DFT results

clean monoclinic HfO2(001) slab, surface O atom (bonded to 2 Hf, and to Ti of the adsorbate; 0.3 Å below the adsorbate-free surface's top heavy atom) beside intact adsorbed TiCl4, adsorption density 0.95 nm⁻² by r2SCAN ΔSCF on r2SCAN+rVV10 geometries (remark: its lab check passed, but had no case like this; the surface is metastable, as it has a lower form; at best metastable, as a reacted form is lower) → core-level O 1s binding energy (from the vacuum level of the adsorbate-free surface, calibrated to one measured line) 536.65 eV, core-level O 1s binding-energy shift (relative to the substrate's own line) 0.61 eV, initial-state part of the O 1s shift (relative to the substrate's own line) 0.83 eV, final-state (screening) part of the O 1s shift (relative to the substrate's own line) -0.22 eV
Y-for-B substitution in a suspended h-BN monolayer by rev-vdW-DF2 → most stable charge with Fermi level in mid gap 0.00 e
an NbOI2-type monolayer of TaOI2, relaxed from a polar start by PBEsol with spin-orbit coupling (remark: not checked against measurements; it has no polar well) → computed band gap 0.9 eV
the reaction SiH2Cl2* → SiHCl2* + H* on Si-terminated tetragonal WSi2(112) precovered with 18.5 W per nm², 1.24 nm² cell by harmonic transition-state theory on optB88-vdW//rev-vdW-DF2 (remark: the same calculation in rev-vdW-DF2 missed its lab check on clean surfaces' barriers; the surface itself rearranges; an adsorbed state may be short-lived; it may split as it lands; the layer is metastable; only an estimate, as no saddle converged; may be too fast, as any rise to the separated fragments isn't counted; a reactant or product has no intact minimum; further bonds break past the saddle) → log10 of the forward rate constant in s⁻¹ (200 °C) 12.4, log10 of the forward rate constant in s⁻¹ (300 °C) 12.6, log10 of the forward rate constant in s⁻¹ (400 °C) 12.7
amorphous In-Ga-Zn-O (In:Ga:Zn = 3:2:1), O atom (neighbours Ga at 1.80 Å (which has 4 O), In at 2.04 Å (5 O), In at 2.13 Å (4 O); 2.54 Å from the defect) at interstitial H (charge -1; as H on metal; nearest metals Zn at 1.8 Å, In at 1.9 Å, Ga at 2.6 Å, Ga at 3.0 Å and In at 3.0 Å) by LAK on r2SCAN geometries (remark: such values missed their lab check; a learned potential made the glass; usually not the lowest form at this charge) → quadrupole coupling C_Q of ¹⁷O 4.32 MHz, field-gradient asymmetry η 0.41
amorphous In-Ga oxide (In:Ga = 1:1), O atom (bonded to 4 In; 3.45 Å from the defect) at interstitial H (charge +1; as a hydroxyl; nearest metals In at 2.5 Å, In at 2.6 Å, In at 2.7 Å, Ga at 2.8 Å and Ga at 2.8 Å) by HSE06 on r2SCAN geometries (remark: such values missed their lab check; a learned potential made the glass; includes a lasting rearrangement of the glass; the sign means little, as η is near 1) → quadrupole coupling C_Q of ¹⁷O -2.98 MHz
monoclinic ZrO2 (P21/c, monoclinic), Tc(Zr), charge -1, spin 1, about C1 symmetry, nucleus: Zr with 7 O at 2.06 to 2.28 Å, 3.34 Å from the atom with the most spin by PBEsol on HSE06 geometries (remark: hardly checked against measurements for such a metal; the isotropic part is numerically unsure by about 3 MHz; the isotropic part lacks core polarization) → isotropic ⁹¹Zr hyperfine coupling a -5.54 MHz
the reaction SiH3Cl* → SiH3* + Cl* on Co/Si-terminated CoSi(100) precovered with 3.4 CO per nm², 1.17 nm² cell by rev-vdW-DF2 (remark: this method missed its lab check on clean surfaces' barriers; it may split as it lands; the barrier may be too high, as the path starts above the reactants' lowest state) → activation barrier from the adsorbed reactant 0.49 eV
β-Si3N4(0001) with 6.0 NH2 and 6.0 NH per nm², band of the umbrella of CH3 bonded to N (2 modes per cell) at the reacting site before the step N-Hf(NH2)(NEtMe)2* + NH3 → N-Hf(NH2)2(NEtMe)* + HNEtMe (earlier: Hf(NEtMe)4 binds at N-H and loses NEtMe as HNEtMe, then NH3 replaces the grafted group's NEtMe with NH2, releasing HNEtMe), 1.5 nm² cell by DFT-PBEsol (remark: not checked against measurements) → infrared intensity (per cell, field normal to the surface) 0.0 km/mol
Ir_i in amorphous MgAl2O4, EF = E_CBM − Eg/2 by PBEsol on r2SCAN geometries (remark: not checked against measurements; a learned potential made the glass) → most stable charge state 1 e
SiO2 on polar-face GaN, Si atom (bonded to 3 O at 1.58 to 1.60 Å and 1 H at 1.60 Å; bonded to the added H; 1.9 Å into the amorphous SiO2 from the interface at the Ga face (0001) of GaN) at an O vacancy with added H (charge +1; 0.9 Å into the amorphous SiO2 from the interface at the Ga face (0001) of GaN) in a stack by PBEsol ΔSCF on HSE06 geometries (remark: atoms' shifts narrowly missed their lab check; one small model of the interface; the frozen core made Si's shifts 12% too large in test molecules) → core-level Si 2p binding-energy shift (relative to the mean line inside the amorphous SiO2 without the defect) -0.04 eV, initial-state part of the Si 2p shift (relative to the mean line inside the amorphous SiO2 without the defect) 0.59 eV, final-state (screening) part of the Si 2p shift (relative to the mean line inside the amorphous SiO2 without the defect) -0.63 eV
the reaction CH2N* → CH2* + N* on Al-terminated D023-ZrAl3(110) by harmonic transition-state theory on optB88-vdW//rev-vdW-DF2 (remark: the same calculation in rev-vdW-DF2 missed its lab check on barriers) → log10 of the forward rate constant in s⁻¹ (200 °C) 0.6, log10 of the forward rate constant in s⁻¹ (300 °C) 2.9, log10 of the forward rate constant in s⁻¹ (400 °C) 4.5, log10 of the backward rate constant in s⁻¹ (300 °C, per site at unit coverages) -4.6
(001)-oriented monoclinic HfO2 on amorphous SiO2, Si atom (bonded to 1 F at 1.67 Å and 2 O at 1.70 to 1.86 Å; bonded to the added F; 1.8 Å into the amorphous SiO2 from the interface) at an O vacancy with added 2 F (charge -2; 0.2 Å into the amorphous SiO2 from the interface) in a stack by HSE06 ΔSCF (remark: atoms' shifts narrowly missed their lab check; one small model of the interface; atoms move off their sites; the frozen core made Si's shifts 12% too large in test molecules) → core-level Si 2p binding-energy shift (relative to the mean line inside the amorphous SiO2 without the defect) -3.56 eV
wurtzite GaN, Fe(Ga)–Be(i) center, charge +1, spin 2, about Cs symmetry, nucleus: Ga with 4 N at 1.88 to 2.02 Å and 1 Be at 2.27 Å, 3.6 Å from the atom with the most spin, mean of 2 alike by PBEsol on HSE06 geometries (remark: the isotropic part lacks core polarization) → isotropic ⁶⁹Ga hyperfine coupling a 9.17 MHz, axial ⁶⁹Ga hyperfine coupling b (A∥ = a + 2b) 0.85 MHz
4H-SiC (P63mc), Cl on C's site next to Ga on Si's site, 4H polytype, charge -2, on the C site with 4 Si at 1.88 to 1.90 Å and the Si site with 4 C at 1.88 to 1.89 Å by DFT-r2SCAN → Bader charge of Si (mean over 3 atoms 3.8 Å from the defect's centre) 2.77 e, Bader charge of C (mean over 2 atoms 4.0 Å from the defect's centre) -2.81 e, Bader charge of C (one atom 5.7 Å from the defect's centre) -2.80 e
a single Mn adatom at a B step (with a triangular microfacet) of Ru(0001) by transition-state theory on RPBE with PBEsol's prefactor (remark: the same calculation in r2SCAN+rVV10 missed its lab check on barriers) → rate per path of hopping along the step's foot (25 °C) 5.4e+07 s⁻¹, rate per path of hopping along the step's foot (100 °C) 4.4e+08 s⁻¹, rate per path of hopping along the step's foot (250 °C) 4.9e+09 s⁻¹, rate per path of hopping along the step's foot (400 °C) 1.8e+10 s⁻¹